1. otherwise H-covered Si(001)-2×1 with rebonded SB steps, reaction Si2H6(g) → Si2H5* + H* (dissociative adsorption) at the two atoms of the upper terrace's last dimer (bare Si and bare Si), 4.73 nm² cell: r2SCAN+rVV10 (remark: not checked against measurements; a bare dimer is flat rather than buckled in some state) precursor-state adsorption energy before reaction (negative = bound) -0.36 eV, reaction energy ΔE, separated reactants → product -2.38 eV